Computed values

Within hybrid DFT (HSE06), the point defect Sn_Bi in monoclinic BaBiBS₄ (C2/m) is found to have a transition level above valence band (+1/-1) of 1.23 eV and a transition level below conduction band (+1/-1) of 1.56 eV. the (100) cubic Zr-Zn-Sn compound Zr₆ZnSn surface (Pm3̄) (top layer Zr₂Zn, then Zr and, on the other side, top layer Zr, then Zr₂Sn) was studied in DFT (r2SCAN), where its mean surface energy equals 1.74 J/m² and its mean tensile surface stress averaged over directions equals 1.6 N/m. Within r2SCAN+U+rVV10, trigonal CoMn₂O₆ (cobalt manganese oxide) (P3̄1m) is found to have a magnetisation of 0.88 T. Within DFT (r2SCAN), the (021) surface of CaPdPt2O6 (Cmmm) (ending in 2 O over O, from the bulk band edges) is found to have an electron affinity of 4.57 eV. the (011) monoclinic MgSeO₃·2H₂O surface (P2₁/c) (top layer OH (out of O₂H), then 2 H, O (out of O₂H) and O) was studied in DFT (r2SCAN), where its filled surface states above valence top equals 0.20 eV and its tensile surface stress averaged over directions equals 0.0 N/m. Within r2SCAN+U, the random-alloy phase of BaMo₀.₇Sn₀.₃(PO₄)₂ (P1̄) is found to have a mean sizes of spin moments in atomic spheres (Mo) of 1.11 μB. Within r2SCAN+rVV10 with HSE06 band edges, Ga on Ge's site in BaGeSiS4 (P21/m) (in the growth that favours it most) is found to have a formation energy with Fermi level in mid gap of 1.34 eV. The (110) surface of tetragonal AgCuGa₂Se₄ (silver copper gallium selenide) (I4̄) (top layer Se, then CuGa, from the bulk band edges) was studied in DFT (r2SCAN), where its electron affinity equals 4.75 eV.